{"compound": "adsorbed HBr on Si(111):H with every surface Si site bearing one H", "system": "molecularly adsorbed at 0.87 per nm²", "method": "ωB97M-V//r²SCAN+rVV10", "remark": "not checked against measurements", "energy of adsorption, negative when adsorption is favorable [eV]": -0.13}
{"compound": "CH2CHCHCH2_ads on rhodium (211)", "method": "rev-vdW-DF2", "remark": "this method missed its lab check", "E_ad (negative = bound) [eV]": -2.88, "formation energy relative to CH4(g) and H2(g) [eV]": 1.89}